Simulation summary

MgPd₇As₂Te₂ (I4/mmm, tetragonal), Cl on the Te site, 1 of 4 replaced | HSE (remark: doubtful: it includes the strain energy of another functional's geometry) | substitution energy E_sub: 0.58 eV
magnesium boron nitride (Mg₃BN₃) (P4/mmm, tetragonal), Lu on the Mg site (4-fold site), 1 of 12 replaced | r²SCAN | substitution energy E_sub: -0.88 eV
Nb₃Ni₅Sb₅ (P1, triclinic), Mn on the Nb site (site 1 of 2), 1 of 6 replaced | GGA-PBEsol | substitution energy E_sub: 1.66 eV
chalcopyrite zinc silicon phosphide (I4̄2d, tetragonal), Se on the Si site, 1 of 8 replaced | GGA-PBEsol | substitution energy E_sub: 2.74 eV
HfNb₃CN₂ (C2, monoclinic), Si on the C site, 1 of 5 replaced | r²SCAN+SOC (remark: doubtful: it includes the strain energy of another functional's geometry) | substitution energy E_sub: 4.13 eV
Ni2As (Fm-3m), Ag substituting for Ni, 1 in 16 | r²SCAN | substitution energy E_sub: 1.42 eV
Cd4Al6O12Te (I-43m), Si substituting for Al, 1 in 12 | MACE-MPA-0 (machine-learned potential) | substitution energy E_sub: 0.63 eV
ordered HfS₀.₈Se₁.₂ (P1̄, triclinic), Cl on the S site (site 2 of 2), 1 of 8 replaced | r²SCAN+D3(BJ) | substitution energy E_sub: 0.06 eV